Formula, Space group, System, Functional, Remark, Result
CaPt2Ga2, P4/nmm, "(100) surface, 4.1 Å film", r²SCAN, -, calculated energy gap 0.00 eV
S8TaV2W, P-6m2, -, rVV10, -, unit-cell parameter a 3.255 Å; lattice parameter c 24.43 Å
Ge4IrPt, -, "(110) film, about 8 Å thick, with ruthenium in place of the outermost iridium", optB88-vdW, -, density of states within about 0.2 eV of the Fermi energy 0.516 states/eV per atom
SrPdZnGa2, I-4m2, "neutral Pd vacancy, 25-atom cell", HISS, -, density of states within about 0.4 eV of the Fermi energy 0.387 states/eV per atom
As4S3Sc8, C2/m, -, r2SCAN+rVV10, -, density of states within about 0.4 eV of the Fermi energy 0.402 states/eV per atom
InIr4Se8, F-43m, "(001) slab, d_slab = 10.6 Å", r²SCAN, -, density of states within about 0.2 eV of the Fermi energy 0.520 states/eV per atom
C4MoSi2W, P3m1, -, PBEsol, -, cell volume per atom 11.4 Å³/atom
Pb4S3Se2Sn, Imm2, -, HISS+SOC, -, calculated energy gap 0.23 eV
Fe2Ni2PdPt, P4/mmm, "(110) slab, d_slab = 3.7 Å", PBEsol, -, density of states within about 0.2 eV of the Fermi energy 1.142 states/eV per atom; highest spin moment of any atom 3.030 Bohr magnetons
SbTe, P-3m1, "Ta substituting for Sb (site 1 of 3), 1 in 18", r2SCAN+rVV10, -, total spin moment ms of the cell 1.996 Bohr magnetons; highest spin moment of any atom 1.105 Bohr magnetons
F6GeHg, R-3, "In_Hg, sublattice concentration 1/4", HSE06, doubtful, total spin moment ms of the cell 0.000 Bohr magnetons; highest spin moment of any atom 0.000 Bohr magnetons
Al5BaZn2, Immm, "(100) slab, d_slab = 6.3 Å", GAM, doubtful, density of states within about 0.2 eV of the Fermi energy 0.440 states/eV per atom
Co2AlGe2, P-3m1, "(0001) surface, 4.7 Å film", r²SCAN, -, work function 5.04 eV
O4SbTl, Cmmm, "(010) slab, d_slab = 10.8 Å", HSE06, -, calculated energy gap 1.50 eV
Al3Ga3P4Sb2, Cm, -, PBEsol, -, calculated largest energy gap near the Fermi level 0.759 eV; calculated HOMO-LUMO energy gap ΔEHL 0.759 eV
Ge15Sn, Amm2, "neutral V_Ge (site 1 of 11), 32-atom simulation cell, Sn-rich chemical potentials", r²SCAN, -, formation energy E_f 2.63 eV